Simulation summary

Task: estimate the DFT (LDA) result for Sc3PO7 (R3m) (remark: doubtful).
Answer: m_e* 4.79 m0

Q: What does DFT-PBE give for In3SbS4 (I-43m) (remark: doubtful)?
A: The m_e* is 0.36 m0.

Task: estimate the vdW-DF-cx result for a two-dimensional crystal of Bi2Sb2SeTe5 (Pm) (layer count 2).
Answer: m_e* 0.09 m0

Q: What does PW91 give for BaZnOSe (Pm)?
A: The m_e* is 0.38 m0.

Q: What does DFT (LDA) give for a two-dimensional crystal of WSSe (P-3m1) (1-layer) (remark: doubtful)?
A: The m_e* is 0.30 m0.

Q: What does DFT-PBE give for Ga3Al2Sb5 (Imm2) (remark: doubtful: the gap is so narrow that the bands may be inverted)?
A: The m_e* is 0.02 m0.

Task: estimate the DFT-PBE result for CuCd2ScS4 (I-42m).
Answer: m_e* 0.30 m0

Task: estimate the AM05 result for Mg3ZnSSeTe2 (Pm).
Answer: m_e* 0.19 m0

Q: What does LDA+U give for Mg2HfZrTi2O10 (Cm) (remark: doubtful)?
A: The m_e* is 3.23 m0.

Q: What does SCAN give for a two-dimensional crystal of SnGeSe4?
A: The m_e* is 0.37 m0.

Task: estimate the DFT-PBEsol result for Si3GeO8 (P2).
Answer: m_e* 0.41 m0

Q: What does DFT-PBEsol give for BaSr3S6 (Imm2) (remark: doubtful)?
A: The m_e* is 0.58 m0.

Q: What does DFT-PBEsol give for Hf2TiSi3C6 (Cm) (remark: doubtful)?
A: The m_e* is 0.89 m0.

Task: estimate the DFT-PBE result for TiSn2SiO8 (P3m1).
Answer: m_e* 0.68 m0

Q: What does DFT-PBEsol give for MgCdS2O8 (Amm2)?
A: The m_e* is 0.48 m0.

Task: estimate the DFT (LDA) result for Ga4TeSe3 (Cm).
Answer: m_e* 0.10 m0

Q: What does PBE+D3(BJ) give for In4GaP4As (Cm)?
A: The m_e* is 0.06 m0.

Q: What does DFT-PBEsol give for Sr4Hf2ZrTiO12 (P4/m) (remark: doubtful)?
A: The m_e* is 0.74 m0.

Q: What does DFT (LDA) give for NaLiTaNbO6 (C2) (remark: doubtful)?
A: The m_e* is 2.83 m0.

Q: What does r²SCAN+rVV10 give for a two-dimensional crystal of WMoO6 (Pmn21) (1-layer)?
A: The m_e* is 0.52 m0.

Q: What does RPBE give for Hf2SnSiO8 (Pmm2)?
A: The m_e* is 0.94 m0.

Q: What does DFT-r2SCAN give for HfGeO4 (Cmmm)?
A: The m_e* is 0.37 m0.

Task: estimate the DFT-PBEsol result for Zn2Cd2TeSe2S (P2).
Answer: m_e* 0.08 m0

Q: What does optB88-vdW give for rock-salt BaS (Fm-3m)?
A: The m_e* is 0.41 m0.